With transition-state theory on optB88-vdW//r2SCAN+rVV10, we obtain for the reaction C3H9Si* + H2O → C3H10OSi + H* at a full inhibitor layer of (dimethylamino)trimethylsilane (bound by SiMe3(NMe2) + H* → SiC3H9* + C2H7N; 2.0 per nm²) on β-phase Si3N4(0001) covered by 6.0 OH and 6.0 NH per nm² (1.50 nm² surface unit cell, gas-phase pressure of 10 Pa) (remark: r2SCAN+rVV10 missed its lab check on layers' densities and losses; the slab has a lower form) a lg(r_net / s⁻¹) per site, competing pathways excluded, T = 150 °C of -13.2, a lg(r_net / s⁻¹) per site, competing pathways excluded, T = 250 °C of -10.6, a lg(r_net / s⁻¹) per site, competing pathways excluded, T = 350 °C of -8.8 and a lg(r_net / s⁻¹) per site, competing pathways excluded, T = 450 °C of -7.5. With transition-state theory on r2SCAN+rVV10, we obtain for the reaction RuO4 → RuO3* + O* at a full inhibitor layer of benzenethiol (bound by PhSH → C6H5S* + ½ H2; 5.4 per nm²), less one molecule per cell, on clean Cu(111) surface (1.48 nm² surface unit cell, gas-phase pressure of 10 Pa) (remark: not checked against measurements; from a constrained structure, not a true saddle; the adsorbed precursor is ionized, so this holds only at about one per cell; the inhibitors move aside, over an unknown barrier; the top may be a constrained point on the way into the layer; with estimated vibrations) a lg(r_net / s⁻¹) per site, competing pathways excluded, T = 150 °C of 0.4, a lg(r_net / s⁻¹) per site, competing pathways excluded, T = 250 °C of 0.4 and a lg(r_net / s⁻¹) per site, competing pathways excluded, T = 350 °C of 0.5. With transition-state theory on optB88-vdW//r2SCAN+rVV10, we obtain for the reaction MoOCl4 → MoOCl3* + Cl* at a full inhibitor layer of ethanol (bound by EtOH → C2H5O* + ½ H2; 5.9 per nm²) on bare Mo(110) (1.54 nm² cell, gas at 10 Pa) (remark: not checked against measurements; a product has no bond to the surface, and might desorb; an upper limit; the adsorbed precursor is ionized, so this holds only at about one per cell; the inhibitors move aside, over an unknown barrier; with estimated vibrations) a lg(r_net / s⁻¹) per site, competing pathways excluded, T = 250 °C of 4.2, a lg(r_net / s⁻¹) per site, competing pathways excluded, T = 400 °C of 4.1 and a lg(r_net / s⁻¹) per site, competing pathways excluded, T = 550 °C of 3.5. With transition-state theory on rev-vdW-DF2//r2SCAN+rVV10, we obtain for the reaction BuNH2 → C4H10N* + H* (by N-H scission, with the H going to the surface's N; BuNH2 = butylamine) on bare TiN(100) surface (1.16 nm² surface unit cell, gas-phase pressure of 10 Pa) (remark: this method missed its lab check on sticking probabilities; the product can fall back, so it assumes a further step that takes 1 s) a lg(r_net / s⁻¹) per site, competing pathways excluded, T = 150 °C of -11.7, a lg(r_net / s⁻¹) per site, competing pathways excluded, T = 250 °C of -12.0, a lg(r_net / s⁻¹) per site, competing pathways excluded, T = 350 °C of -12.3 and a lg(r_net / s⁻¹) per site, competing pathways excluded, T = 450 °C of -12.4. With transition-state theory on r2SCAN+rVV10, we obtain for the reaction [C3H8N]* + HfCl4 → Cl* + [C3H8N]HfCl3* at a full inhibitor layer of trimethylamine (bound by NMe3 → C3H8N* + ½ H2; 3.4 per nm²) on bare W(110) (1.48 nm² cell, gas at 10 Pa) (remark: not checked against measurements; a product has no bond to the surface, and might desorb; includes a rearrangement of the surface; the product can fall back, so it assumes a further step that takes 1 s; the top may be a constrained point on the way into the layer; with estimated vibrations) a lg(r_net / s⁻¹) per site, competing pathways excluded, T = 150 °C of -7.5, a lg(r_net / s⁻¹) per site, competing pathways excluded, T = 250 °C of -8.8 and a lg(r_net / s⁻¹) per site, competing pathways excluded, T = 350 °C of -9.6. With transition-state theory on r2SCAN+rVV10, we obtain for the reaction SiMe3(NEt2) → SiMe3* + NEt2* (SiMe3(NEt2) = (diethylamino)trimethylsilane) on amorphous Al2O3 surface with an OH density of 7.2 nm⁻² (1.11 nm² surface unit cell, gas-phase pressure of 10 Pa) (remark: this method missed its lab check on sticking probabilities; one patch of a glass that a learned potential made; the product can fall back, so it assumes a further step that takes 1 s; the slab has a lower form; with estimated vibrations) a lg(r_net / s⁻¹) per site, competing pathways excluded, T = 150 °C of -9.8, a lg(r_net / s⁻¹) per site, competing pathways excluded, T = 250 °C of -8.9, a lg(r_net / s⁻¹) per site, competing pathways excluded, T = 350 °C of -9.8 and a lg(r_net / s⁻¹) per site, competing pathways excluded, T = 450 °C of -10.8. Calculations on the reaction C2H6ClOSi* + H* → C2H7ClOSi at a full inhibitor layer of dichlorodimethylsilane (bound by SiMe2Cl2 + H* → SiC2H6Cl* + HCl; 2.8 per nm²) on amorphous SiO2 with 4.1 OH per nm² (1.45 nm² cell) with transition-state theory on r2SCAN+rVV10 (remark: this method missed its lab check on layers' densities and losses; one patch of a glass that a learned potential made; the loss may only thin the layer; the slab has a lower form) yield a lg(r_net / s⁻¹) per site, competing pathways excluded, T = 150 °C of -10.3, a lg(r_net / s⁻¹) per site, competing pathways excluded, T = 250 °C of -5.6, a lg(r_net / s⁻¹) per site, competing pathways excluded, T = 350 °C of -2.7 and a lg(r_net / s⁻¹) per site, competing pathways excluded, T = 450 °C of -0.6. Calculations on the reaction O-H* + HfCp(NMe2)3 → O-Hf(C5H5)(NMe2)2* + HNMe2 (HfCp(NMe2)3 = (cyclopentadienyl)tris(dimethylamido)hafnium) at a full inhibitor layer of ethanethiol (bound by EtSH + OH* → C2H5S* + H2O; 3.3 per nm²), less one molecule per cell, on amorphous HfO2 with 6.7 OH per nm² (1.19 nm² cell, gas at 10 Pa) with transition-state theory on ωB97M-V//r2SCAN+rVV10 (remark: not checked against measurements; a lower path may exist; a spectator ligand has slipped on or left its metal; one patch of a glass that a learned potential made; with estimated vibrations) yield a lg(r_net / s⁻¹) per site, competing pathways excluded, T = 150 °C of -8.2, a lg(r_net / s⁻¹) per site, competing pathways excluded, T = 250 °C of -7.6 and a lg(r_net / s⁻¹) per site, competing pathways excluded, T = 350 °C of -7.5. Calculations on the reaction [CH3S]* + Hf(NMe2)4 → NMe2* + [CH3S]Hf(NMe2)3 (Hf(NMe2)4 = tetrakis(dimethylamido)hafnium) at a full inhibitor layer of methanethiol (bound by MeSH → CH3S* + ½ H2; 6.3 per nm²) on bare Ru(0001) (1.57 nm² cell, gas at 10 Pa) with transition-state theory on rev-vdW-DF2//r2SCAN+rVV10 (remark: not checked against measurements; with estimated vibrations) yield a lg(r_net / s⁻¹) per site, competing pathways excluded, T = 150 °C of -29.8, a lg(r_net / s⁻¹) per site, competing pathways excluded, T = 250 °C of -25.4 and a lg(r_net / s⁻¹) per site, competing pathways excluded, T = 350 °C of -22.4. Calculations on the reaction O-H* + Ru(EtCp)2 → O-Ru(EtCp)* + EtCpH (Ru(EtCp)2 = bis(ethylcyclopentadienyl)ruthenium) at a full inhibitor layer of trimethoxy(propyl)silane (bound by Si(nPr)(OMe)3 + H* → SiC5H13O2* + CH4O; 1.6 per nm²) on amorphous Ta2O5 surface with an OH density of 4.7 nm⁻² (1.27 nm² surface unit cell, gas-phase pressure of 10 Pa) with transition-state theory on optB88-vdW//r2SCAN+rVV10 (remark: not checked against measurements; an unconfirmed saddle; one patch of a glass that a learned potential made; the separated products may be too high; the slab has a lower form; with estimated vibrations) yield a lg(r_net / s⁻¹) per site, competing pathways excluded, T = 150 °C of -11.1, a lg(r_net / s⁻¹) per site, competing pathways excluded, T = 250 °C of -8.2 and a lg(r_net / s⁻¹) per site, competing pathways excluded, T = 350 °C of -6.7. Calculations on the reaction Si-H* + MoO2Cl2 → Si-Cl* + MoHO2Cl on hydrogen-terminated silicon (110) surface with one H atom on each topmost Si (1.25 nm² surface unit cell, gas-phase pressure of 10 Pa) with transition-state theory on r2SCAN+rVV10 (remark: this method missed its lab check on sticking probabilities; with estimated vibrations) yield a lg(r_net / s⁻¹) per site, competing pathways excluded, T = 150 °C of -13.1, a lg(r_net / s⁻¹) per site, competing pathways excluded, T = 250 °C of -10.7, a lg(r_net / s⁻¹) per site, competing pathways excluded, T = 350 °C of -9.1 and a lg(r_net / s⁻¹) per site, competing pathways excluded, T = 450 °C of -7.8.